DFT results

Within PET-MAD-S 1.6 (machine-learned potential), Ti3Al (P63/mmc) is found to have a formation energy from the elements of -0.32 eV per atom. Measurements on it find a formation enthalpy of -101.2 kJ/mol, or -0.26222 eV/atom (from fcc Al and alpha-Ti).
Within MACE-MPA-0 (machine-learned potential), BiLu2O2 (I4/mmm, no. 139) is found to have a C44 of 19.36 GPa, a highest zone-center phonon frequency of the computed cell of 512.7 1/cm, an isotropic Poisson ratio (VRH) of 0.318, a polycrystalline longitudinal sound velocity of 3.389 km s⁻¹, a S-wave velocity of the polycrystalline material of 1.752 km s⁻¹ and a θD from elastic constants of 219.0 K.
Within DFT-HSE06, Sr2BaTeSeS (P1, no. 1) (1/1 superlattice) (remark: doubtful) is found to have a conduction-band effective mass of 0.39 m0.
ordered CdTe0.5S0.5Se2 (C2/m, no. 12) (2/2 superlattice) was studied in v2-sregTM, where its theoretical band gap equals 0.00 eV.
MoCrB (P4/nbm, no. 125) (2/2 superlattice) was studied in DFT-HSE06, where its electronic density of states near the Fermi level (within about 0.4 eV) equals 0.508 states/eV per atom.
BiSrHg4As (R3m, no. 160) (1/1 superlattice) was studied in PET-OMAD-S (machine-learned potential), where its formation energy from the elements equals -0.22 eV per atom.
ordered Ba0.5Sr0.5Ga3Al (Pmn21, no. 31) (2/2 superlattice) was studied in DFT-r2SCAN, where its electronic density of states near the Fermi level (within about 0.4 eV) equals 0.257 states/eV per atom.
CoCrTi2 (P4/mmm, no. 123) was studied in MACE-MPA-0 (machine-learned potential), where its G_Hill equals 57.49 GPa, its E_Hill equals 154.9 GPa, its C11 equals 271.1 GPa, its C12 equals 119.8 GPa, its C13 equals 116.3 GPa and its C33 equals 270.1 GPa.
AlTiW2Ta4 (P4/mmm, no. 123) (1/1 superlattice) was studied in DFT-r2SCAN, where its ρ equals 14.25 g cm⁻³, its average nearest-neighbour interatomic distance equals 2.789 angstrom, its lattice parameter a equals 3.288 angstrom, its c lattice constant equals 12.57 angstrom, its average distance d_avg from Al to the 14 nearest atoms equals 2.969 angstrom and its average distance d_avg from Ti to the 14 nearest atoms equals 3.045 angstrom.
GaRuSc (Imma, no. 74) was studied in DFT-PBEsol, where its mean atomic volume equals 16.1 Å^3/atom.
RuFeP2 (Imm2, no. 44) was studied in RPA@PBEsol (remark: doubtful: it includes the strain energy of another functional's geometry), where its formation energy from the elements equals -0.22 eV per atom.
A nanosheet of SnPbSe2 (bilayer, twist angle 180°, Pb above subsurface Se) was studied in rVV10 (remark: doubtful), where its WF equals 5.59 eV.
Within DFT-PBEsol, Cs2Cd2SbBi (P4mm, no. 99) is found to have a formation energy from the elements of -0.38 eV per atom.
Within DFT-r2SCAN, Ni2Co2ZrMg (Imm2, no. 44) (1/1 superlattice) is found to have an electronic density of states near the Fermi level (within about 0.4 eV) of 0.827 states/eV per atom, a spin polarisation near the Fermi level of -39.53 % and a maximum spin magnetic moment on a single atom of 1.449 μB.
Within DFT-r2SCAN, ordered Ta0.5Nb0.5MnNi2 (P4/nmm, no. 129) (2/2 superlattice) is found to have a formation energy from the elements of -0.18 eV per atom.
Within DFT-r2SCAN, Ni3Co3Ir4 (Pmmn, no. 59) (2/2 superlattice) is found to have a theoretical band gap of 0.00 eV.
GaNi4FeMnSi (P4/mmm, no. 123) (1/1 superlattice) was studied in HSEsol, where its electronic density of states near the Fermi level (within about 0.4 eV) equals 0.198 states/eV per atom, its spin polarisation near the Fermi level equals 18.80 % and its maximum spin magnetic moment on a single atom equals 3.953 μB.
Within HISS, ScCoBC (Pmm2) (2 + 2 superlattice) is found to have an electronic density of states near the Fermi level (within about 0.4 eV) of 0.283 states/eV per atom.
Within PBEsol+DMFT, Ni4InSb (F-43m) is found to have a highest long-lived on-site d-electron moment in the paramagnetic (PM) phase of 0.139 μB, a largest instantaneous d-electron local moment of 1.009 μB and a mass enhancement m*/m of 1.716.
Within WC, InAuAg2 (P3m1, no. 156) is found to have an electronic density of states near the Fermi level (within about 0.4 eV) of 0.259 states/eV per atom.
Within DFT-PBEsol, Cd2ScLaCs2S6 (Amm2, no. 38) (2/2 superlattice) is found to have a formation energy from the elements of -1.41 eV per atom.
Within DFT-r2SCAN, Bi4CuFe3Te4 (Pm, no. 6) (remark: not the ground state) is found to have a formation energy from the elements of 0.17 eV per atom.
Within DFT-PBEsol, NiGe2 (Pnnm, no. 58) is found to have an electronic density of states near the Fermi level (within about 0.4 eV) of 0.386 states/eV per atom, a G_Hill of 58.17 GPa, an E_Hill of 150.8 GPa, a highest zone-center phonon frequency of the computed cell of 278.8 1/cm, an isotropic Poisson ratio (VRH) of 0.296 and a polycrystalline longitudinal sound velocity of 5.181 km s⁻¹.
TiZrSi (P4/nmm, no. 129) (1/1 superlattice) was studied in DFT-HSE06, where its electronic density of states near the Fermi level (within about 0.4 eV) equals 0.640 states/eV per atom, its G_Hill equals 46.70 GPa, its E_Hill equals 124.2 GPa, its C11 equals 141.0 GPa, its C12 equals 110.8 GPa and its C13 equals 79.93 GPa.